Computed values

compound & symmetry & functional & result \\
\hline
Mg$_{5}$TiAu$_{6}$ & Immm & r2SCAN meta-GGA & B 96.7 GPa \\
Ca$_{2}$Rh$_{2}$Zn & C2/c & r2SCAN meta-GGA & mean Ca Bader volume 14.2 Å^3; mean Rh Bader volume 27.1 Å^3; mean Zn Bader volume 19.1 Å^3 \\
Ho$_{3}$Pt & Pnma & r2SCAN meta-GGA & Ho 5d PDOS at E$_{F}$ (states/eV/Ho atom) 0.95; Pt 5d PDOS at E$_{F}$ (states/eV/Pt atom) 0.14 \\
inverse spinel Mg$_{2}$SnO$_{4}$ & Imma & HSE06 hybrid DFT & computed minimum direct band gap 4.48 eV; computed E$_{g}$^SOC 4.48 eV; computed lowest direct energy gap with spin–orbit effects 4.48 eV \\
C$_{8}$H$_{19}$NO$_{8}$ & P$\bar{1}$ & HSE06 hybrid DFT & computed bandgap 6.54 eV \\
RaYAgTe3 & Cmcm & r²SCAN+rVV10 & shortest Ag–Te bond length 2.79 angstrom; shortest Y–Te bond length 3.09 angstrom; shortest Ra–Te bond length 3.55 angstrom \\
D022-MgAl$_{3}$ & I4/mmm & r2SCAN meta-GGA & interband part of Im ε(ω) at a photon energy of 3 eV 7.3; interband part of Im ε(ω) at a photon energy of 5 eV 1.3 \\
Pd9Al2Sn & P4/mmm & r2SCAN meta-GGA & intraband plasma frequency 4.10 eV; √⟨v_F²⟩ 3.64 ×10⁵ m/s; ρ$_{0λ}$ product 12.4 ×10⁻¹⁶ Ω m²; ħω_p,min 3.82 eV; maximum plasma energy ħω_p 4.23 eV; ρλ product along the best axis 12.2 ×10⁻¹⁶ Ω m² \\
CaInSn$_{2}$ & P4/mmm & r2SCAN meta-GGA & density of states at the Fermi energy including spin-orbit interaction 0.44 per eV per atom \\
In$_{12}$Sn$_{6}$Bi & R$\bar{3}$m & r2SCAN meta-GGA & In 5s PDOS at E$_{F}$ (states/eV/In atom) 0.12; In 5p PDOS at E$_{F}$ (states/eV/In atom) 0.28; Sn 5s PDOS at E$_{F}$ (states/eV/Sn atom) 0.073; Sn 5p PDOS at E$_{F}$ (states/eV/Sn atom) 0.34; Bi 6s PDOS at E$_{F}$ (states/eV/Bi atom) 0.036; Bi 6p PDOS at E$_{F}$ (states/eV/Bi atom) 0.46 \\
BaSr3In4 & P4/mmm & r2SCAN meta-GGA & Ba 5d PDOS at E$_{F}$ (states/eV/Ba atom) 0.38; Sr 4d PDOS at E$_{F}$ (states/eV/Sr atom) 0.33; In 5s PDOS at E$_{F}$ (states/eV/In atom) 0.048; In 5p PDOS at E$_{F}$ (states/eV/In atom) 0.48 \\
BaSrGeO$_{4}$ & P2$_{1}$2$_{1}$2$_{1}$ & r2SCAN meta-GGA & band gap pressure coefficient 76.2 meV/GPa; computed hydrostatic deformation potential of the gap (dE_g/dlnV) -6.07 eV; computed a$_{V}$ (lowest direct gap) -6.20 eV; B 79.6 GPa \\